Relaxed structures from a DFT study of Al(CH3) adsorbed on Al/Rh-terminated RhAl(110) precovered with 5.9 Al(CH3) per nm²

They can include metastable forms and reference structures, such as a clean host or a free molecule. Learned potentials proposed many of the starting structures, and made any amorphous part.

A slab (Al39C7H21Rh32), relaxed in rev-vdW-DF2 with the first 32 atoms held:
99
Lattice="10.3569 0 0 -3.4523 9.7646 0 0 0 25" pbc="T T F"
Rh 0.863 1.221 6
Al 3.452 1.221 6
Rh 6.042 1.221 6
Al 8.631 1.221 6
Al 0 3.662 6
Rh 2.589 3.662 6
Al 5.178 3.662 6
Rh 7.768 3.662 6
Rh -0.863 6.103 6
Al 1.726 6.103 6
Rh 4.315 6.103 6
Al 6.905 6.103 6
Al -1.726 8.544 6
Rh 0.863 8.544 6
Al 3.452 8.544 6
Rh 6.042 8.544 6
Al 0 0 8.114
Rh 2.589 0 8.114
Al 5.178 0 8.114
Rh 7.768 0 8.114
Rh -0.863 2.441 8.114
Al 1.726 2.441 8.114
Rh 4.315 2.441 8.114
Al 6.905 2.441 8.114
Al -1.726 4.882 8.114
Rh 0.863 4.882 8.114
Al 3.452 4.882 8.114
Rh 6.042 4.882 8.114
Rh -2.589 7.324 8.114
Al 0 7.324 8.114
Rh 2.589 7.324 8.114
Al 5.179 7.324 8.114
Rh 0.859 1.217 10.246
Al 3.451 1.222 10.225
Rh 6.043 1.218 10.243
Al 8.632 1.219 10.24
Al -0.001 3.662 10.217
Rh 2.617 3.652 10.221
Al 5.177 3.663 10.229
Rh 7.77 3.662 10.244
Rh -0.886 6.12 10.22
Al 1.728 6.1 10.199
Rh 4.334 6.08 10.22
Al 6.903 6.104 10.224
Al -1.725 8.543 10.23
Al 3.451 8.545 10.216
Rh 6.043 8.55 10.246
Rh 0.839 8.56 10.219
Al 5.161 -0.001 12.327
Al 6.926 2.426 12.297
Al 1.716 2.467 12.292
Al -1.73 4.898 12.331
Rh 0.841 4.854 12.285
Al 0.08 7.266 12.341
Al 5.148 7.325 12.289
Rh 2.606 7.351 12.279
Al -3.439 9.755 12.342
Rh 4.313 2.454 12.438
Al 3.388 4.928 12.423
Rh 6.03 4.885 12.437
Rh -2.58 7.324 12.444
Rh -0.859 9.758 12.447
Rh 9.493 2.439 12.479
Rh 4.314 9.762 12.481
Al 0.08 3.867 14.316
Al 3.264 8.4 14.313
Al 8.701 1.165 14.402
Al 3.283 1.348 14.36
Al 5.379 3.525 14.36
Al 6.718 6.235 14.358
Al -1.528 8.404 14.372
C 5.905 3.175 16.238
C 2.856 8.292 16.239
C 8.994 0.985 16.344
C 2.906 1.672 16.276
C 0.057 4.228 16.253
C 6.267 6.523 16.263
C -1.139 8.12 16.288
H 5.945 2.093 16.442
H 2.065 7.541 16.395
H 10.055 0.734 16.521
H 2.904 2.751 16.5
H 6.9 3.595 16.455
H 0.67 5.117 16.474
H 5.28 6.1 16.507
H -1.106 7.043 16.517
H 6.245 7.598 16.503
H 1.928 1.264 16.57
H -0.97 4.434 16.601
H -0.164 8.55 16.563
H 2.492 9.256 16.635
H 8.384 0.193 16.8
H 3.725 7.996 16.846
H 3.661 1.206 16.93
H 8.792 1.921 16.887
H 0.441 3.389 16.853
H 6.999 6.055 16.941
H -1.896 8.571 16.949
H 5.202 3.615 16.962

A slab (Al39C7H21Rh32), relaxed in rev-vdW-DF2 with the first 32 atoms held:
99
Lattice="10.3569 0 0 -3.4523 9.7646 0 0 0 25" pbc="T T F"
Rh 0.863 1.221 6
Al 3.452 1.221 6
Rh 6.042 1.221 6
Al 8.631 1.221 6
Al 0 3.662 6
Rh 2.589 3.662 6
Al 5.178 3.662 6
Rh 7.768 3.662 6
Rh -0.863 6.103 6
Al 1.726 6.103 6
Rh 4.315 6.103 6
Al 6.905 6.103 6
Al -1.726 8.544 6
Rh 0.863 8.544 6
Al 3.452 8.544 6
Rh 6.042 8.544 6
Al 0 0 8.114
Rh 2.589 0 8.114
Al 5.178 0 8.114
Rh 7.768 0 8.114
Rh -0.863 2.441 8.114
Al 1.726 2.441 8.114
Rh 4.315 2.441 8.114
Al 6.905 2.441 8.114
Al -1.726 4.882 8.114
Rh 0.863 4.882 8.114
Al 3.452 4.882 8.114
Rh 6.042 4.882 8.114
Rh -2.589 7.324 8.114
Al 0 7.324 8.114
Rh 2.589 7.324 8.114
Al 5.179 7.324 8.114
Rh 0.881 1.198 10.221
Al 3.45 1.221 10.225
Rh 6.018 1.238 10.219
Al 8.634 1.219 10.199
Al -0.001 3.663 10.217
Rh 2.591 3.667 10.246
Al 5.179 3.661 10.23
Rh 7.744 3.677 10.22
Rh -0.862 6.101 10.244
Al 1.728 6.102 10.24
Rh 4.31 6.1 10.246
Al 6.903 6.104 10.224
Al -1.728 8.545 10.229
Rh 0.866 8.543 10.243
Al 3.451 8.545 10.216
Rh 6.069 8.534 10.22
Al 5.173 0.017 12.327
Al 1.698 2.443 12.291
Al 6.986 2.384 12.341
Rh -0.844 2.471 12.284
Al 3.466 4.873 12.343
Al 8.614 4.881 12.331
Al 0.021 7.308 12.298
Al 5.166 7.352 12.289
Rh 4.295 9.74 12.28
Al 10.292 0.046 12.423
Rh 4.322 2.439 12.447
Rh 6.044 4.873 12.444
Rh 7.761 7.334 12.437
Rh -0.877 9.762 12.439
Rh 0.864 4.883 12.479
Rh 2.591 7.325 12.481
Al -0.167 3.518 14.316
Al 3.525 8.769 14.314
Al 3.273 1.339 14.36
Al 5.377 3.521 14.372
Al 1.798 6.056 14.402
Al 6.717 6.235 14.358
Al -1.533 8.402 14.36
C -1.035 8.027 16.241
C 3.491 9.188 16.239
C 2.84 1.591 16.275
C 5.774 3.246 16.288
C -0.515 3.417 16.252
C 2.054 5.846 16.346
C 6.289 6.563 16.262
H 7.403 0.411 16.401
H 0.001 8.343 16.445
H 1.819 1.241 16.496
H 9.224 2.531 16.474
H 6.801 3.57 16.517
H 2.637 4.928 16.532
H 5.264 6.232 16.494
H -1.107 6.951 16.464
H 6.366 7.633 16.51
H 5.689 2.184 16.562
H 2.905 2.65 16.567
H -1.072 4.306 16.595
H 2.46 9.226 16.631
H 2.598 6.684 16.803
H 4.044 8.457 16.849
H 3.525 1.032 16.932
H 0.402 3.355 16.856
H 5.098 3.812 16.948
H 1.099 5.733 16.882
H 6.964 6.02 16.942
H -1.682 8.552 16.961

A slab (Al39C7H21Rh32), relaxed in rev-vdW-DF2 with the first 32 atoms held:
99
Lattice="10.3569 0 0 -3.4523 9.7646 0 0 0 25" pbc="T T F"
Rh 0.863 1.221 6
Al 3.452 1.221 6
Rh 6.042 1.221 6
Al 8.631 1.221 6
Al 0 3.662 6
Rh 2.589 3.662 6
Al 5.178 3.662 6
Rh 7.768 3.662 6
Rh -0.863 6.103 6
Al 1.726 6.103 6
Rh 4.315 6.103 6
Al 6.905 6.103 6
Al -1.726 8.544 6
Rh 0.863 8.544 6
Al 3.452 8.544 6
Rh 6.042 8.544 6
Al 0 0 8.114
Rh 2.589 0 8.114
Al 5.178 0 8.114
Rh 7.768 0 8.114
Rh -0.863 2.441 8.114
Al 1.726 2.441 8.114
Rh 4.315 2.441 8.114
Al 6.905 2.441 8.114
Al -1.726 4.882 8.114
Rh 0.863 4.882 8.114
Al 3.452 4.882 8.114
Rh 6.042 4.882 8.114
Rh -2.589 7.324 8.114
Al 0 7.324 8.114
Rh 2.589 7.324 8.114
Al 5.179 7.324 8.114
Rh 0.865 1.221 10.243
Al 3.451 1.222 10.217
Rh 6.068 1.211 10.221
Al 8.629 1.222 10.229
Rh 7.785 3.639 10.22
Al -0.002 3.663 10.224
Rh 2.566 3.679 10.22
Al 5.18 3.659 10.2
Rh -0.862 6.109 10.245
Al 1.727 6.103 10.231
Rh 4.29 6.119 10.22
Al 6.903 6.104 10.216
Al -1.725 8.543 10.24
Rh 0.858 8.541 10.246
Al 3.45 8.546 10.225
Rh 6.042 8.543 10.243
Al 5.166 0.027 12.291
Rh 4.292 2.414 12.285
Al 1.72 2.458 12.331
Al 3.531 4.826 12.344
Rh 6.057 4.911 12.28
Al 8.597 4.886 12.288
Al 0.012 7.315 12.342
Al 5.159 7.325 12.325
Al -3.432 9.751 12.298
Rh 7.765 0.015 12.438
Rh 9.481 2.445 12.436
Al 6.839 2.488 12.423
Rh 0.87 4.883 12.445
Rh 2.592 7.318 12.449
Rh 2.587 -0.001 12.479
Rh 7.765 7.322 12.48
Al 3.528 1.428 14.316
Al 6.708 5.966 14.314
Al 8.827 1.089 14.36
Al -0.195 3.799 14.357
Al 1.916 5.968 14.373
Al -1.658 8.491 14.401
Al 3.278 8.677 14.36
C 9.341 0.752 16.244
C 6.278 5.883 16.236
C 3.491 1.797 16.251
C -0.673 4.101 16.254
C 2.282 5.697 16.296
C -1.379 8.321 16.347
C 2.89 9.015 16.271
H 5.471 5.148 16.391
H 6.32 0.332 16.481
H -0.029 1.187 16.47
H 4.125 2.669 16.478
H 8.699 3.669 16.49
H 2.329 4.622 16.531
H -0.712 5.179 16.478
H -0.308 8.141 16.542
H 5.942 9.436 16.452
H 2.464 2.037 16.58
H 3.243 6.145 16.588
H 5.929 6.857 16.619
H 1.917 8.594 16.566
H -1.944 7.49 16.791
H 3.838 0.952 16.863
H 0.056 3.654 16.948
H 7.133 5.575 16.856
H 1.504 6.138 16.94
H 3.649 8.57 16.934
H -1.653 9.24 16.887
H 8.624 1.185 16.959

A slab (Al38C6H18Rh32), relaxed in rev-vdW-DF2 with the first 32 atoms held:
94
Lattice="10.3569 0 0 -3.4523 9.7646 0 0 0 25" pbc="T T F"
Rh 0.863 1.221 6
Al 3.452 1.221 6
Rh 6.042 1.221 6
Al 8.631 1.221 6
Al 0 3.662 6
Rh 2.589 3.662 6
Al 5.178 3.662 6
Rh 7.768 3.662 6
Rh -0.863 6.103 6
Al 1.726 6.103 6
Rh 4.315 6.103 6
Al 6.905 6.103 6
Al -1.726 8.544 6
Rh 0.863 8.544 6
Al 3.452 8.544 6
Rh 6.042 8.544 6
Al 0 0 8.114
Rh 2.589 0 8.114
Al 5.178 0 8.114
Rh 7.768 0 8.114
Rh -0.863 2.441 8.114
Al 1.726 2.441 8.114
Rh 4.315 2.441 8.114
Al 6.905 2.441 8.114
Al -1.726 4.882 8.114
Rh 0.863 4.882 8.114
Al 3.452 4.882 8.114
Rh 6.042 4.882 8.114
Rh -2.589 7.324 8.114
Al 0 7.324 8.114
Rh 2.589 7.324 8.114
Al 5.179 7.324 8.114
Rh 0.86 1.215 10.195
Al 3.45 1.219 10.224
Rh 6.021 1.242 10.224
Al 8.635 1.217 10.205
Al -0.001 3.662 10.223
Rh 7.74 3.674 10.224
Rh -0.835 6.093 10.227
Al 6.905 6.106 10.224
Al -1.729 8.546 10.207
Rh 0.882 8.521 10.227
Al 3.452 8.545 10.223
Rh 6.046 8.549 10.195
Rh 2.592 3.666 10.251
Al 5.18 3.661 10.252
Al 1.724 6.104 10.255
Rh 4.312 6.099 10.251
Rh 2.591 0.025 12.29
Al 5.171 0.002 12.311
Al 1.706 2.425 12.314
Rh -0.841 2.456 12.287
Al 3.462 4.875 12.345
Al 8.626 4.889 12.311
Al 5.187 7.347 12.314
Rh 7.745 7.314 12.29
Rh 4.309 9.739 12.287
Al 6.981 2.387 12.383
Al -0.07 7.373 12.424
Al 10.355 0.001 12.481
Rh 4.324 2.437 12.482
Rh 0.857 4.891 12.483
Rh 6.048 4.876 12.482
Rh 2.579 7.326 12.483
Al 3.291 1.062 14.314
Al -0.17 3.505 14.314
Al 7 6.309 14.314
Al 3.545 8.755 14.314
Al 5.283 3.588 14.403
Al 1.787 6.06 14.404
C 3.031 0.879 16.257
C -0.443 3.315 16.254
C 7.087 6.615 16.256
C 3.639 9.072 16.254
H 2.133 0.269 16.447
H 7.365 0.36 16.436
H 9.01 2.711 16.434
C 5.486 3.443 16.357
C 1.993 5.915 16.359
H 7.356 7.667 16.446
H 3.886 0.365 16.727
H 5.431 2.395 16.688
H 0.403 2.785 16.723
H 6.45 3.855 16.691
H 1.921 4.87 16.698
H 7.862 5.985 16.725
H 2.961 6.318 16.695
H 4.418 8.447 16.721
H 2.91 1.845 16.771
H -0.559 4.277 16.776
H 6.138 6.402 16.773
H 2.693 8.864 16.778
H 4.691 3.997 16.886
H 1.205 6.482 16.884
